Compound	Space group	System	Method	Remark	Result
bixbyite indium oxide	Ia-3	complex formed by Ti on the In site and a vacant In site, charge -2, on the In site with 6 O at 2.18 Å and the In site with 6 O at 2.13 to 2.23 Å, atom: O with 1 Ti at 1.93 Å and 2 In at 2.09 to 2.12 Å, 1.9 Å from the defect	PBEsol ΔSCF on r²SCAN geometries	such values missed their lab check	core-level O 1s binding-energy shift (relative to the perfect crystal) -1.05 eV
simulation model 2 of a non-crystalline SiO2 layer over non-crystalline InGaZnO4	-	O atom (bonded to 1 Si at 1.64 Å, 1 In at 2.11 Å and 1 Zn at 2.18 Å; 2.9 Å from the defect's centre; 0.4 Å into the amorphous InGaZnO4 from the interface) at N on O's site with added H (charge 0; 0.6 Å into the amorphous InGaZnO4 from the interface) in a stack	r²SCAN ΔSCF on HSE06 geometries	atoms' shifts narrowly missed their lab check; one small model of the interface	core-level O 1s binding-energy shift (relative to the mean line inside the amorphous InGaZnO4 without the defect) 0.69 eV
a-In-Zn-O (cation ratio In:Zn = 2:1)	-	O atom (neighbours Zn at 1.96 Å (which has 5 O), In at 2.12 Å (6 O), In at 2.17 Å (6 O), In at 2.42 Å (6 O)), sample 8, generated by quenching, no defect introduced	HSE06 ΔSCF on r²SCAN geometries	not checked against measurements; a learned potential made the glass	core-level O 1s binding-energy shift (relative to its element's mean in the defect-free film) -0.49 eV
Al0.25Ga0.75N(0001)–Al2O3 interface structure	-	O atom (bonded to 1 Ga at 1.85 Å and 2 Al at 1.85 to 1.89 Å; 2.9 Å from the defect's centre; 0.9 Å into the amorphous Al2O3 from the interface at the Ga face (0001) of Al0.25Ga0.75N) at an N vacancy with added F (charge +2; 1.4 Å into the Al0.25Ga0.75N from the interface at the Ga face (0001) of Al0.25Ga0.75N) in a stack	PBEsol ΔSCF on HSE06 geometries	atoms' shifts narrowly missed their lab check; one small model of the interface; the glass has partly ordered	core-level O 1s binding-energy shift (relative to the mean line inside the amorphous Al2O3 without the defect) 1.20 eV; initial-state part of the O 1s shift (relative to the mean line inside the amorphous Al2O3 without the defect) 1.70 eV; final-state (screening) part of the O 1s shift (relative to the mean line inside the amorphous Al2O3 without the defect) -0.50 eV
amorphous In-Ga-Zn oxide (In:Ga:Zn = 2:1:2)	-	O atom (of a hydroxyl; neighbours Zn at 2.02 Å (which has 5 O), In at 2.33 Å (5 O), In at 2.33 Å (5 O); H at 0.991 Å; 0.99 Å from the defect) at interstitial H (charge -1; as a hydroxyl; nearest metals Zn at 2.5 Å, In at 2.7 Å, In at 2.8 Å, In at 3.0 Å and Zn at 3.1 Å)	LAK ΔSCF on r²SCAN geometries	a learned potential made the glass; metals trap two of the electrons, and in HSE06 such forms are almost never as stable as charge +1; includes a lasting rearrangement of the glass; without the cell's charged background, about 0.2 eV higher per unit of positive charge	core-level O 1s binding-energy shift (relative to its element's mean in the defect-free film) 0.70 eV
OSiMe3- and OH-terminated amorphous SiO2 (2.1 and 2.1 per nm², respectively)	-	O atom (in O3; bonded to O, and to C of the surface) of reacted O3 (turned into CH3O3 (with CH3 from the slab, on Si)), θ = 0.69 nm⁻²	HSE06 ΔSCF on r²SCAN+rVV10 geometries	not checked against measurements; one small patch, and a learned potential made the glass; the surface is metastable, as it has a lower form; other products may be lower	core-level O 1s binding-energy shift (relative to O bonded to O in gaseous O3) -2.89 eV
rhombohedral lanthanum aluminate	-	complex formed by Si on the Al site and Sr on the La site, charge 0, atom: O with 1 Si at 1.81 Å, 1 Al at 2.00 Å, 3 La at 2.53 to 2.69 Å and 1 Sr at 2.86 Å, 1.8 Å from the defect	HSE06 ΔSCF on r²SCAN geometries	such values missed their lab check	core-level O 1s binding-energy shift (relative to the perfect crystal) 0.35 eV
a-ZrO2 on a-Al2O3	-	O atom (bonded to 1 Al at 1.77 Å and 2 Zr at 1.96 to 2.62 Å; 1.5 Å from the defect's centre; 0.3 Å into the amorphous ZrO2 from the interface) at an O vacancy (charge +2; 1.1 Å into the amorphous Al2O3 from the interface) in a stack	HSE06 ΔSCF	atoms' shifts narrowly missed their lab check; one small model of the interface	core-level O 1s binding-energy shift (relative to the same atom without the defect) 1.32 eV
GaN(0001)–Al2O3 interface structure	-	O atom (bonded to 2 Al at 1.75 to 1.85 Å and 1 Ga at 1.96 Å; 3.9 Å from the defect's centre; 1.1 Å into the amorphous Al2O3 from the interface at the Ga face (0001) of GaN) at an N vacancy (charge +3; 1.5 Å into the GaN from the interface at the Ga face (0001) of GaN) in a stack	r²SCAN ΔSCF on HSE06 geometries	atoms' shifts narrowly missed their lab check; one small model of the interface; the glass has partly ordered; includes a wider rearrangement of the stack; atoms move off their sites	core-level O 1s binding-energy shift (relative to the mean line inside the amorphous Al2O3 without the defect) 0.80 eV
a-HfO2 on a-InGaZnO4	-	O atom (bonded to 3 Hf at 2.00 to 2.28 Å; 2.4 Å from the defect's centre; 4.5 Å into the amorphous HfO2 from the interface) at an O vacancy (charge +2; 3.7 Å into the amorphous HfO2 from the interface) in a stack	r²SCAN ΔSCF on HSE06 geometries	atoms' shifts narrowly missed their lab check; one small model of the interface; includes a wider rearrangement of the stack	core-level O 1s binding-energy shift (relative to the same atom without the defect) 0.68 eV
amorphous Al2O3 with 7.2 OH per nm²	-	O atom (bonded to C and Hf, and to Al of the surface) of intact adsorbed Hf(MeCp)2Me(OMe), coverage 0.45 per nm²	r²SCAN ΔSCF on r²SCAN+rVV10 geometries	not checked against measurements; one small patch, and a learned potential made the glass; the surface is metastable, as it has a lower form; a bond of the surface opens	core-level O 1s binding-energy shift (relative to O bonded to C and Hf in gaseous Hf(MeCp)2Me(OMe)) 0.30 eV; initial-state part of the O 1s shift (relative to O bonded to C and Hf in gaseous Hf(MeCp)2Me(OMe)) 0.66 eV; final-state (screening) part of the O 1s shift (relative to O bonded to C and Hf in gaseous Hf(MeCp)2Me(OMe)) -0.36 eV
MgO	Fm-3m	B on Mg's site next to F on O's site, charge 0, atom: O with 1 B at 1.46 Å and 5 Mg at 2.06 to 2.33 Å, 1.5 Å from the defect	PBEsol ΔSCF on r²SCAN geometries	such values missed their lab check	core-level O 1s binding-energy shift (relative to the perfect crystal) 1.20 eV
a-In-Zn-O (cation ratio In:Zn = 1:2)	-	O atom (of a hydroxyl; neighbours In at 2.15 Å (which has 6 O), In at 2.16 Å (5 O); H at 1.005 Å; 1.01 Å from the defect) at interstitial H (charge +1; as a hydroxyl; nearest metals Zn at 2.2 Å, In at 2.5 Å, In at 2.7 Å, Zn at 2.8 Å and Zn at 2.9 Å)	HSE06 ΔSCF on r²SCAN geometries	a learned potential made the glass; without the cell's charged background, about 0.2 eV higher per unit of positive charge	core-level O 1s binding-energy shift (relative to its element's mean in the defect-free film) 0.76 eV
amorphous In-Ga-Zn oxide (In:Ga:Zn = 4:1:1)	-	O atom (of those within 4 Å) whose 1s level changes most at an O vacancy holding one H (charge -1; with two electrons trapped on metals)	r²SCAN ΔSCF	not checked against measurements; a learned potential made the glass; without the cell's charged background, about 0.2 eV higher per unit of positive charge; most sites may ionize in a larger cell; some sites aren't minima in HSE06; some sites include a lasting rearrangement of the glass; most sites are probably less stable than at charge +1	core-level O 1s binding-energy shift (relative to its element's mean in the defect-free film, mean over the 3 sites where it's bonded to 4 In) -0.36 eV
monoclinic HfO2(001) on amorphous SiO2	-	O atom (bonded to 1 Al at 1.90 Å and 2 Hf at 2.15 to 2.19 Å; bonded to the added Al; 1.8 Å into the monoclinic HfO2 from the interface) at an O vacancy with 2 Al in place of 2 Hf beside it (charge -2; 1.3 Å into the monoclinic HfO2 from the interface) in a stack	PBEsol ΔSCF on HSE06 geometries	atoms' shifts narrowly missed their lab check; one small model of the interface; includes a wider rearrangement of the stack	core-level O 1s binding-energy shift (relative to the same atom without the defect) -0.51 eV; initial-state part of the O 1s shift (relative to the same atom without the defect) -0.43 eV; final-state (screening) part of the O 1s shift (relative to the same atom without the defect) -0.08 eV
amorphous Ga-Zn oxide (Ga:Zn = 2:1)	-	O atom (neighbours Ga at 1.82 Å (which has 4 O), Ga at 1.92 Å (5 O), Ga at 1.94 Å (4 O); 2.7 Å from the defect) at an O vacancy (charge 0; the missing O was bonded to 2 Ga and 1 Zn; nearest metals Zn at 1.5 Å, Ga at 1.6 Å, Ga at 1.8 Å, Ga at 3.1 Å and Ga at 3.3 Å)	r²SCAN ΔSCF	not checked against measurements; a learned potential made the glass	core-level O 1s binding-energy shift (relative to its element's mean in the defect-free film) -0.07 eV
hydroxyl-terminated hexagonal La2O3(0001) with a surface OH density of 10.0 nm⁻²	-	surface O atom (bonded to 3 La, and to Si of the adsorbate; 0.1 Å below the adsorbate-free surface's top heavy atom) beside reacted SiMe3Cl (split into C3H9Si (on O) and Cl (on La)), θ = 0.83 nm⁻²	HSE06 ΔSCF on r²SCAN+rVV10 geometries	its lab check passed, but had no case like this; one of several forms of this termination; the surface is metastable, as it has a lower form; the substrate's O line converged slowly; other products may be lower; a little less sure, as it converged slowly	core-level O 1s binding-energy shift (relative to the substrate's own line) 1.72 eV
monoclinic ZrO2	P21/c	La on Zr's site next to Nb on Zr's site, charge 0, atom: O with 1 Nb at 1.88 Å, 1 Zr at 2.20 Å and 1 La at 2.32 Å, 1.9 Å from the defect	r²SCAN ΔSCF	such values missed their lab check	core-level O 1s binding-energy shift (relative to the same site in the perfect crystal) 0.16 eV; core-level O 1s binding-energy shift (relative to the mean over O's sites in the perfect crystal) -0.06 eV; initial-state part of the O 1s shift (relative to the same site in the perfect crystal) 0.32 eV; final-state (screening) part of the O 1s shift (relative to the same site in the perfect crystal) -0.16 eV
zinc oxide	-	complex formed by Cu on the Zn site and a Li interstitial, charge 0, atom: O with 1 Cu at 1.85 Å, 3 Zn at 1.99 to 2.02 Å and 1 Li at 2.17 Å, 1.8 Å from the defect	HSE06 ΔSCF on r²SCAN geometries	such values missed their lab check	core-level O 1s binding-energy shift (relative to the perfect crystal) 0.30 eV
amorphous-Al2O3/β-Ga2O3(-201) stack	-	O atom (bonded to 3 Al at 1.77 to 1.92 Å; 3.2 Å from the defect's centre; 3.2 Å into the amorphous Al2O3 from the interface) at an O vacancy with added H (charge +1; 0.9 Å into the amorphous Al2O3 from the interface) in a stack	HSE06 ΔSCF	atoms' shifts narrowly missed their lab check; one small model of the interface; the glass has partly ordered	core-level O 1s binding-energy shift (relative to the same atom without the defect) 0.65 eV
amorphous Ga-Zn oxide (Ga:Zn = 1:5)	-	O atom (of a hydroxyl; neighbours Zn at 2.01 Å (which has 4 O), Zn at 2.05 Å (4 O), Zn at 2.16 Å (4 O); H at 1.002 Å; 1.0 Å from the defect) at interstitial H (charge +1; as a hydroxyl; nearest metals Zn at 2.3 Å, Zn at 2.3 Å, Zn at 2.4 Å, Zn at 2.6 Å and Zn at 2.9 Å)	LAK ΔSCF on r²SCAN geometries	a learned potential made the glass; without the cell's charged background, about 0.2 eV higher per unit of positive charge	core-level O 1s binding-energy shift (relative to its element's mean in the defect-free film) 1.53 eV
a-Al2O3 on a-In3GaZn2O8	-	O atom (bonded to 1 Zn at 1.84 Å, 1 Ga at 1.86 Å and 1 In at 2.17 Å; 3.8 Å from the defect's centre; 1.8 Å into the amorphous In3GaZn2O8 from the interface) at an In vacancy with added 2 H (charge -1; 2.0 Å into the amorphous In3GaZn2O8 from the interface) in a stack	PBEsol ΔSCF on HSE06 geometries	atoms' shifts narrowly missed their lab check; one small model of the interface	core-level O 1s binding-energy shift (relative to the mean line inside the amorphous In3GaZn2O8 without the defect) -0.61 eV; initial-state part of the O 1s shift (relative to the mean line inside the amorphous In3GaZn2O8 without the defect) -0.95 eV; final-state (screening) part of the O 1s shift (relative to the mean line inside the amorphous In3GaZn2O8 without the defect) 0.34 eV
a-Ga-Zn-O (cation ratio Ga:Zn = 1:1)	-	O atom (of a hydroxyl; neighbours Ga at 1.98 Å (which has 5 O), Zn at 1.98 Å (4 O), Zn at 2.00 Å (4 O); H at 1.019 Å; 1.02 Å from the defect) at interstitial H (charge +1; as a hydroxyl; nearest metals Zn at 2.3 Å, Ga at 2.3 Å, Zn at 2.4 Å, Ga at 2.6 Å and Ga at 2.6 Å)	r²SCAN ΔSCF	a learned potential made the glass; without the cell's charged background, about 0.2 eV higher per unit of positive charge	core-level O 1s binding-energy shift (relative to its element's mean in the defect-free film) 1.05 eV
Si0.5Ge0.5(100) passivated with OH on the Si end and H on the Ge end of every dimer, switching sides from one dimer to the next in the row	-	O atom (in O3Ru; bonded to Ru) of reacted RuO4 (split into O2Ru (on Ge and Si), O (on Si) and O (on Ge and Si)), θ = 0.82 nm⁻²	r²SCAN ΔSCF on r²SCAN+rVV10 geometries	not checked against measurements; one random arrangement of the alloy; other products may be lower; less sure, as electrons probably drifted into a level that the hole pulls down	core-level O 1s binding-energy shift (relative to O bonded to Ru in gaseous RuO4) -4.64 eV; final-state (screening) part of the O 1s shift (relative to O bonded to Ru in gaseous RuO4) -2.99 eV